Calculated properties

## Na₄SeSO₈ [F222, No. 22], -3.6% [100] uniaxial strain
PBEsol results
remark: doubtful
hole mass (harmonic mean over directions): 4.732 m_e

## MoWSSe<sub>3</sub> [#156], +3% biaxial strain parallel to (0001), zero out-of-plane strain
vdW-DF-C09 results
remark: doubtful: the gap is so narrow that the bands may be inverted
hole mass (harmonic mean over directions): 0.740 m_e

## Ag<sub>3</sub>I<sub>2</sub>Br [#187]
PBEsol results
hole mass (harmonic mean over directions): 0.687 m_e

## Cu<sub>2</sub>CsBr<sub>3</sub> [#63], -1% axial strain in the [010] direction
PBEsol results
hole mass (harmonic mean over directions): 1.562 m_e
energy relative to the unstrained cell: 0.115 meV/atom
uniaxial stress, positive in tension: -0.105 GPa